Simulation summary

Crystal  System  Method  Remark  Quadrupole coupling C_Q of ¹⁷O [MHz]
amorphous InGaZnO4 (cooled at 270 K/ps)  O atom (bonded to 3 In at 2.06 to 2.17 Å), defect-free, quenched sample 5  LAK on r2SCAN geometries  such values missed their lab check; a learned potential made the glass  5.71